First-principles data

formula; symmetry; case; functional; remark; result
R3m InGaZnO4 with 25% of the Zn atoms replaced by Hf (3.1×10²¹ cm⁻³); -; crystal with separate Ga and Zn layers, neutral dopants in a periodic supercell, undoped r2SCAN lattice parameters, without SOC; LAK on r²SCAN geometries; not checked against measurements; "band velocity at the Fermi surface normalized to the undoped band's (corrected for the dopant array's band folding) 0.97; spectral weight of the unfolded band at the Fermi surface 92 %; Hf contribution to the band at the Fermi level 2.7 %; replaced-atom character of the undoped band at the Fermi surface 2.0 %"
gaseous GeMe(OMe)3; -; name: trimethoxy(methyl)germane; binary-encounter-Bethe (BEB) theory on Hartree-Fock orbitals with an ωB97M-V threshold; not checked against measurements; "electron-impact total ionization cross section (TICS) at 70 eV 17.9 Å²; electron-impact total ionization cross section (TICS) at 100 eV 17.9 Å²; electron-impact total ionization cross section (TICS) at 200 eV 14.7 Å²; electron-impact total ionization cross section (TICS) at 500 eV 8.87 Å²; electron-impact total ionization cross section (TICS) at 1000 eV 5.43 Å²"
gas-phase reaction [GaH2I]2 → 2 GaH2I; -; -; ωB97M-V//PBE0-D3(BJ); not checked against measurements; "298 K dissociation enthalpy 91.8 kJ mol⁻¹; reaction free energy at 298 K and 1 bar 43 kJ mol⁻¹; reaction free energy at 500 K and 1 bar 9 kJ mol⁻¹; reaction free energy at 700 K and 1 bar -25 kJ mol⁻¹"
indium gallium zinc oxide; R3m; vacancy on O's site, ordered cell, site: O, coordination: 1 Zn + 3 In, defect charge: 0, directional avg.; HSE06 (partly with r²SCAN force constants) + T-matrix and Boltzmann transport; "the same calculation in r2SCAN missed its lab check; the real, disordered material conducts heat much less well; a lower structure may have been missed; this charge state may not be the stable one"; "phonon thermal conductivity at 300 K and a defect density of 1 × 10¹⁷ cm⁻³ 25.4 W m-1 K-1; lattice thermal conductivity κL (300 K, 1e18 defects/cm³) 25.1 W m-1 K-1; phonon thermal conductivity at 300 K and a defect density of 1 × 10¹⁹ cm⁻³ 23.4 W m-1 K-1; lattice thermal conductivity (LTC) with 1 × 10^20 defects/cm^3 at T = 300 K 17.7 W m-1 K-1; lattice part of the thermal conductivity at 300 K with 1 × 10²¹ defects per cm³ 9.33 W m-1 K-1"
beta-silicon nitride; P63/m; point defect As_Si, +1 charge state, excluding phonon scattering by free carriers, isotropic average; HSE06 (partly with r²SCAN force constants) + T-matrix and Boltzmann transport; "the same calculation in r2SCAN missed its lab check on dopants that give free carriers; the defect's scattering is probably a little low; this method makes the pure crystal's conductivity far too high"; "phonon thermal conductivity at 300 K and a defect density of 1 × 10¹⁷ cm⁻³ 204 W m-1 K-1; lattice thermal conductivity κL (300 K, 1e18 defects/cm³) 202 W m-1 K-1; phonon thermal conductivity at 300 K and a defect density of 1 × 10¹⁹ cm⁻³ 184 W m-1 K-1; lattice thermal conductivity (LTC) with 1 × 10^20 defects/cm^3 at T = 300 K 116 W m-1 K-1; lattice part of the thermal conductivity at 300 K with 1 × 10²¹ defects per cm³ 47.0 W m-1 K-1"
organosilicate glass (SiCOH) with one methyl group to three Si (modelled as Si30C10O55H30); -; one H2 molecule, at one cell's bottleneck, centred 2.27 Å from the nearest atom of the undisturbed glass, closest contact H to H 2.19 Å; PBE0-D3(BJ) on r²SCAN+rVV10 geometries; "not checked against measurements; the glass is a bond-switching model; the gas only turns or shifts at the saddle; the top is approximate, as no saddle converged"; "energy barrier for permeation from the gas phase to the highest saddle point on the most favourable path through the glass 0.07 eV; migration barrier from the lowest-energy site to the highest saddle point on the most favorable path through the glass 0.22 eV"
H2 adsorbed on Si-terminated ZrSi2(021) (axes c < a < b); -; -; detailed balance with unit sticking on r²SCAN+rVV10//rev-vdW-DF2; the same calculation in rev-vdW-DF2 missed its lab check on binding energies; "log10(k_des/s⁻¹) at 200 °C 13.7; log10(k_des/s⁻¹) at 300 °C 13.8; log10(k_des/s⁻¹) at 400 °C 13.9"
loss of one I atom from adsorbed Al(CH2CHCH2)I2 to the Al/Ni-terminated NiAl(110) surface, leaving Al(CH2CHCH2)I* and I*; -; -; harmonic transition-state theory on rev-vdW-DF2; this method missed its lab check on barriers; "log10 of the reverse rate constant in s⁻¹ at 300 °C, per site at unit coverages 10.4; log10 of the reactive sticking coefficient at 300 °C 0.0"
clean (0001) surface of ruthenium; -; "tetrakis(dimethylamido)titanium adsorbed on a full inhibitor layer of (dimethylamino)trimethylsilane (bound by SiMe3(NMe2) → SiC5H14N* + ½ H2; 1.9 per nm²), less one molecule per cell,, 10 Pa gas pressure, 1.57 nm² cell"; transition-state theory on optB88-vdW//r²SCAN+rVV10; "not checked against measurements; with estimated vibrations"; log10(θ) at adsorption-desorption equilibrium for the intact molecule, 250 °C, reactions ignored -3.5
In-Ga-Zn oxide (amorphous, 2:1:2 metal atomic ratio); -; O atom (bonded to 2 In and 1 Zn at 1.91 to 2.22 Å), quenched sample no. 1, free of defects; r²SCAN with semicore states; "such values missed their lab check; a learned potential made the glass"; ¹⁷O quadrupole coupling C_Q (eQV_zz/h) 3.12 MHz
Lu-doped wurtzite Al0.67Sc0.33N with Lu on 4.17% of cation sites; -; σ = 0, Al30Sc16Lu2N48 SQS (one configuration), homogeneous P reversal, wurtzite → h-BN-like → inverted wurtzite; r²SCAN+rVV10; not checked against measurements; "polarization reversal barrier 79.8 meV per formula unit; total energy change on polarization reversal with the dopant configuration frozen 0.7 meV per formula unit; c-axis spontaneous polarization, half the polarization change on switching 105.9 μC/cm2"
reaction Ti(CH3CH(CH3)O)* + H* → Ti* + CH3CH(CH3)OH* on Si-terminated C54-TiSi2(111); -; -; rev-vdW-DF2; "this method missed its lab check; the saddle is only one stage's, and another may be higher; DFT didn't follow the whole path"; reaction barrier referenced to the separately adsorbed reactants 1.87 eV